[DFT-r2SCAN] amorphous In-Zn oxide (In:Zn = 1:1), In atom (with a share of the trapped electrons; neighbours O at 2.17, 2.18, 2.28, 2.31 and 2.44 Å; nearest metal In at 2.78 Å; 4.45 Å from the defect) at interstitial H (charge -1; as a hydroxyl; nearest metals In at 2.5 Å, In at 2.5 Å, In at 2.7 Å, Zn at 2.8 Å and In at 2.9 Å) (remark: not checked against measurements; a learned potential made the glass; it may ionize in a larger cell; metals trap two of the electrons, and in HSE06 such forms are almost never as stable as charge +1; without the cell's charged background, about 0.2 eV higher per unit of positive charge; with the core hole its sign may differ): initial-state In 1s binding-energy shift (relative to its element's mean in the defect-free film) = 0.31 eV, initial-state In 1s binding-energy shift (relative to the same atom without the defect) = 0.08 eV
[DFT-HSE06] alpha-quartz SiO2, pair made of Si-site Al and the Na interstitial, charge -1, spin 1/2, about C1 symmetry, nucleus: Al with 4 O at 1.71 to 1.78 Å, part of the defect, 3.24 Å from the atom with the most spin (remark: this charge is never the stable one; the isotropic part lacks core polarization): isotropic ²⁷Al hyperfine coupling a = 1.23 MHz, axial ²⁷Al hyperfine coupling b (A∥ = a + 2b) = -0.27 MHz
[r²SCAN + T-matrix] 3C-SiC (space group #216), N interstitial, charge-neutral, 1 unpaired spin (remark: not checked against measurements; leaves out scattering by the defect's spin or reorientation): lowest resonant phonon-scattering frequency (sharp or broad, from the scattering phase shifts) = 4.9 THz
[r²SCAN-D4//ωB97X-D3(BJ)] gas-phase dipolar dissociation e⁻ + WCl5(thf) → WCl5⁻ + THF⁺ + e⁻, thf: tetrahydrofuran (remark: not checked against measurements): thermochemical threshold energy at 0 K = 6.85 eV
[DFT-r2SCAN] ZnSe (F-43m) with Br on 6.25% of the Se sites (1.4×10²¹ cm⁻³), periodic array of neutral dopants, at the undoped r2SCAN lattice, no spin-orbit coupling (remark: not checked against measurements; the sampled k-points may miss some valleys): Fermi level above the conduction band edge = 1.346 eV
[PBEsol ΔSCF on r²SCAN geometries] wurtzite GaN (space group #186), pair made of Ga-site Ca and the H interstitial, charge 0, atom: N with 3 Ga at 1.89 to 1.90 Å and 1 Ca at 2.22 Å, 2.2 Å from the defect (remark: such values missed their lab check): core-level N 1s binding-energy shift (relative to the perfect crystal) = -0.85 eV
[ωB97X-D3(BJ)] Sb(N(CH3)2)3 + HCl → Sb(N(CH3)2)2Cl + HN(CH3)2 (gas phase): reaction entropy at 298 K and 1 bar = 37.5 J/(mol K), zero-point contribution to the reaction enthalpy = 13.8 kJ/mol
[ωB97X-D3(BJ)] the transition state of the gas-phase protolysis Mo(N(CH3)2)4 + N2H4 → Mo(N(CH3)2)3(NH2NH) + HN(CH3)2, singlet path: magnitude of the imaginary frequency = 1216 cm-1, total Hirshfeld charge on the first reactant's atoms = 0.11 e
[r²SCAN+rVV10] one C atom on suspended h-BN monolayer with a four-atom hole around a removed N and its three neighbours, 6 rim dangling bonds each capped by one H (remark: barely checked against measurements; a lower state that displaces an atom of the sheet isn't counted): binding energy (at its deepest site, against the free atom, positive if bound) = 2.99 eV, energy relative to an adatom on the pristine sheet (at its deepest site) = -1.93 eV
[optB86b-vdW] heterostructure of monolayer ZrSe2 on polar monolayer CuBiP2Se6, √3×√3-on-1×1 stacking rotated by 30°, strain put on the polar layer, its polarization switched from pointing away from ZrSe2 to pointing toward it (remark: not checked against measurements; sensitive to the choice of valence shells): change in energy = -0.28 meV/Å²
[PBEsol on rescaled r²SCAN geometries] tetragonal Nb4N3 (space group #139), F bound to the N vacancy, ground-state N site, CN of F = 6 Nb, including the cost of creating the vacancy, F delivered from HF with H2 evolved, N to its elemental state (remark: not checked against measurements): solution energy (without zero-point energy) = 3.42 eV, solution energy (with zero-point energy from r2SCAN) = 3.35 eV
[DFT-HSE06] diamond cubic Si (space group Fd-3m), Au on Si's site next to interstitial Mn, charge -1, spin 5/2, about C3v symmetry, nucleus: Mn with 9 Si at 2.50 to 2.76 Å and 1 Au at 2.52 Å, part of the defect and with the most spin (remark: transition-metal guests' couplings missed their lab check; sensitive to the k-mesh; rough, as it's sensitive to the k-mesh; the orbital term is left out, and may be large): isotropic ⁵⁵Mn hyperfine coupling a = -43.4 MHz, axial ⁵⁵Mn hyperfine coupling b (A∥ = a + 2b) = -0.81 MHz
[transition-state theory on PBEsol with r²SCAN+rVV10's prefactor] a single Ni adatom on Pt(100) (remark: the same calculation in r2SCAN+rVV10 missed its lab check on barriers; the prefactor is assumed, and may be tenfold off): rate per path of exchange with a surface atom (25 °C) = 1.9 s⁻¹, rate per path of exchange with a surface atom (100 °C) = 570 s⁻¹, rate per path of exchange with a surface atom (250 °C) = 380000 s⁻¹, rate per path of exchange with a surface atom (400 °C) = 1.4e+07 s⁻¹
[binary-encounter-Bethe (BEB) theory on G0W0 levels//ωB97X-D3(BJ)] gaseous ZrCpCl, name: chloro(cyclopentadienyl)zirconium (remark: not checked against measurements): total electron-impact ionization cross section at 50 eV = 20.7 Å², total electron-impact ionization cross section at 70 eV = 21.3 Å², total electron-impact ionization cross section at 100 eV = 20.3 Å², total electron-impact ionization cross section at 200 eV = 15.7 Å², total electron-impact ionization cross section at 500 eV = 9.01 Å², total electron-impact ionization cross section at 1000 eV = 5.42 Å²
[DFT-HSE06] w-AlN, pair made of Al-site Be and Al-site Sc, charge 0, spin 1/2, about C1 symmetry, nucleus: Be with 3 N at 1.68 to 1.74 Å, part of the defect, 2.6 Å from the atom with the most spin: principal ⁹Be hyperfine value (smallest in size) = -0.08 MHz, principal ⁹Be hyperfine value (middle in size) = 1.59 MHz, principal ⁹Be hyperfine value (largest in size) = 1.59 MHz
[DFT-HSE06] amorphous indium zinc oxide (In:Zn = 5:1 in atomic ratio) with interstitial oxygen, at the position where it settles into a peroxide moiety at charge 0, one O threefold coordinated by In at 2.19, 2.20 and 2.64 Å, the other twofold at 2.13 and 2.29 Å (remark: a learned potential made the glass; not checked against measurements, and a related check on crystals missed; the RPA puts such levels lower in energy; one site in one model; includes a lasting rearrangement of the glass): transition level below conduction band (0/-2) = 0.53 eV
[LAK ΔSCF on r²SCAN geometries] amorphous indium gallium oxide with an atomic In:Ga ratio of 1:2, In atom (neighbours O at 2.04, 2.15, 2.17, 2.31 and 2.34 Å; nearest metal Ga at 3.39 Å; 1.57 Å from the defect) at an O vacancy (charge +2; the missing O was bonded to 2 In and 1 Ga; nearest metals In at 1.6 Å, Ga at 2.6 Å, In at 2.6 Å, Ga at 3.1 Å and Ga at 3.6 Å) (remark: not checked against measurements; a learned potential made the glass; includes a lasting rearrangement of the glass; without the cell's charged background, about 0.2 eV higher per unit of positive charge): core-level In 3d binding-energy shift (relative to its element's mean in the defect-free film) = 0.61 eV
[RPBE//rev-vdW-DF2] Si2H6 adsorbed on the Mo(110) surface with 2.3 preadsorbed acetylacetonate ligands per nm², 1.75 nm² cell, acac: acetylacetonate (remark: the same calculation in rev-vdW-DF2 missed its lab check on clean surfaces; it may split as it lands; the layer has a lower arrangement that the search missed): adsorption energy (negative if bound) = -0.14 eV
[DFT-r2SCAN] La_Mo substitutional defect in amorphous Mo2C, site average (remark: a learned potential made the glass): Bader charge of La = 0.89 e, Bader volume of La = 17.8 Å³, magnetic moment of La = 0 μB, distance from La to its nearest atom = 2.49 Å
[harmonic transition-state theory on optB88-vdW//rev-vdW-DF2] reaction Al(N(CH3)2)Br2* → Al(N(CH3)2)Br* + Br* on Al-terminated D023-ZrAl3(110) (remark: the same calculation in rev-vdW-DF2 missed its lab check on barriers): log10 of the forward rate constant in s⁻¹ (200 °C) = 11.7, log10 of the forward rate constant in s⁻¹ (300 °C) = 11.9, log10 of the forward rate constant in s⁻¹ (400 °C) = 12.0, log10 of the backward rate constant in s⁻¹ (300 °C, per site at unit coverages) = 10.9, log10 of the reaction probability per collision from the gas (300 °C) = 0.0
[ωB97M-V/SMD//B3LYP-D4 with no outer waters] Au(C2H7NO)2(H2O)³⁺ (aq), square planar, singlet, ligand bound by 1 alcohol OH and 2 amine N, protonated at alcohol O and coordinated alcohol O; ligand, in any protonation state: ethanolamine: intrinsic atomic orbital charge on Au = 1.43 e, mean intrinsic atomic orbital charge per ethanolamine ligand = 0.71 e, intrinsic atomic orbital charge on the water ligand = 0.15 e, intrinsic atomic orbital charge on the most positive H = 0.466 e
[RPBE on rescaled PBEsol geometries] cubic CoAl (space group #221), freestanding NW (wire axis ∥ [110], D = 1.74 nm), Al42Co42 per period, 84 atoms in total (remark: this method missed its lab check on elements' work functions): work function = 4.19 eV
[DFT-r2SCAN] an N vacancy with added 2 H near the interface of SiO2 on the polar faces of GaN, 1.3 Å into the GaN from interface 1, the Ga face, (0001), of GaN against SiO2 (remark: one site in one model; the passivant doesn't stay bonded at the defect; the defect moves or rebonds away from this site; includes a wider rearrangement of the stack; its depth differs with its charge; the same calculation in HSE06 missed its lab check): transition level above valence band of GaN (+5/+1) = 0.76 eV
[DFT-r2SCAN] amorphous In-Ga oxide (In:Ga = 3:1), In atom (bonded to 6 O; 2.73 Å from the defect) at interstitial H (charge +1; as a hydroxyl; nearest metals Ga at 2.2 Å, In at 2.6 Å, In at 2.6 Å, In at 2.7 Å and In at 2.7 Å) (remark: such values missed their lab check, which had only other elements; a learned potential made the glass): quadrupole coupling C_Q of ¹¹⁵In = -148 MHz, field-gradient asymmetry η = 0.21